Q: What does PBEsol give for substitutional germanium on the indium site (Ge_In) (site 2 of 5) in In5Al2P7 [P1] (1 out of 10)?
A: The energy of substitution is 1.10 eV.

Task: estimate the PBEsol result for substitutional cadmium on the silver site (Cd_Ag) in Zr4Ag [I4/mmm] (1 out of 5).
Answer: energy of substitution 0.00 eV